Computed values

La6SiP2S3 (C2/m), neutral P-on-S antisite defect (site 1 of 2), 36-atom cell by r²SCAN => mean outward relaxation of the nearest neighbours around the defect -0.026 Å, largest atomic shift in the host crystal 0.029 Å
BiAgSBr2 (Cmcm), neutral vacant Ag site, 30-atom cell by r2SCAN+D3(BJ) => mean outward relaxation of the nearest neighbours around the defect -0.035 Å, largest atomic shift in the host crystal 0.110 Å
SnZr2 (Pnma), neutral Sn-on-Zr antisite defect (site 2 of 2), 24-atom cell by r²SCAN => mean outward relaxation of the nearest neighbours around the defect 0.019 Å, largest atomic shift in the host crystal 0.220 Å
TbC3O6H3 (R3m), neutral vacant O site (3-fold site), 26-atom cell by GGA-PBEsol => mean outward relaxation of the nearest neighbours around the defect -0.524 Å, largest atomic shift in the host crystal 0.886 Å
AlRu4Nb3 (P4/mmm), neutral Nb-on-Al antisite defect, 32-atom cell by r²SCAN => mean outward relaxation of the nearest neighbours around the defect 0.016 Å, largest atomic shift in the host crystal 0.088 Å
Rb2Ni3S4 (Fmmm), neutral S vacancy, 36-atom cell by HSE => mean outward relaxation of the nearest neighbours around the defect 0.036 Å, largest atomic shift in the host crystal 0.260 Å
Al3Ir2La (Cmcm), neutral Al-on-Ir antisite defect, 24-atom cell by r²SCAN => mean outward relaxation of the nearest neighbours around the defect 0.044 Å, largest atomic shift in the host crystal 0.158 Å
Al5Ga3P2As6 (R3m), neutral vacant As site (site 3 of 6), 48-atom cell by r²SCAN => mean outward relaxation of the nearest neighbours around the defect -0.223 Å, largest atomic shift in the host crystal 0.510 Å
AsSeS (P1), neutral Se vacancy (site 2 of 2), 36-atom cell by r2SCAN+D3(BJ) => mean outward relaxation of the nearest neighbours around the defect -0.481 Å, largest atomic shift in the host crystal 1.343 Å
Mo3Ta2Ti (P4/mmm), neutral vacant Ta site, 24-atom cell by r²SCAN => mean outward relaxation of the nearest neighbours around the defect -0.048 Å, largest atomic shift in the host crystal 0.064 Å
PtWNb6 (I4/mmm), neutral vacant Nb site (14-fold site), 32-atom cell by r²SCAN => mean outward relaxation of the nearest neighbours around the defect -0.037 Å, largest atomic shift in the host crystal 0.104 Å
CuLi4Cl5 (R3m), neutral vacant Cl site (site 4 of 5), 40-atom cell by r²SCAN => mean outward relaxation of the nearest neighbours around the defect -0.090 Å, largest atomic shift in the host crystal 0.112 Å
LaNbSi3 (P63/mmc), neutral Nb vacancy, 30-atom cell by r²SCAN => mean outward relaxation of the nearest neighbours around the defect -0.029 Å, largest atomic shift in the host crystal 0.036 Å
Al3Ru6Nb2Ti (I4/mmm), neutral Ru-on-Nb antisite defect, 24-atom cell by r²SCAN => mean outward relaxation of the nearest neighbours around the defect -0.027 Å, largest atomic shift in the host crystal 0.029 Å
zinc-blende indium arsenide (F-43m), neutral vacant As site, 32-atom cell by r²SCAN => mean outward relaxation of the nearest neighbours around the defect -0.271 Å, largest atomic shift in the host crystal 0.271 Å
Au3Ba2Si (Pmm2), neutral vacant Ba site (next to 8 Au and 4 Si), 24-atom cell by r²SCAN => mean outward relaxation of the nearest neighbours around the defect -0.016 Å, largest atomic shift in the host crystal 0.080 Å